An In atom occupying a Ge lattice site in Sn2GeSiO8 in P2 (1 in every 4 substituted) was studied in hybrid DFT (HSE06), where its theoretical largest gap near E_F equals 3.310 eV, its theoretical occupied-unoccupied gap equals 0.123 eV, its net spin magnetization integrated over the cell equals 1 μB and its maximum site-projected spin moment equals 0.157 μB.
Within PBEsol+SOC, a slab model of the (0001) surface of Ru (ruthenium metal) (thickness ≈ 9 Å, Pd substituted for the outermost Ru) is found to have an electronic DOS in a window of about ±0.2 eV centered on the Fermi energy of 1.091 states/eV per atom.
Mg3CdHg5Zn3S12 in P31m was studied in DFT-LDA (remark: doubtful: it includes the strain energy of another functional's geometry), where its mixing energy relative to MgCd2ZnS4 and MgHg2ZnS4 in the P3m1 structure equals -0.192 meV/atom.
The (110) surface of Heusler Co2MnGa in Fm-3m (6.0 Å film) was studied in DFT (PBEsol), where its avg. NN distance r_NN equals 2.385 Å, its film thickness t from the outermost nuclear positions equals 4.252 Å and its closest atom–atom distance equals 2.331 Å.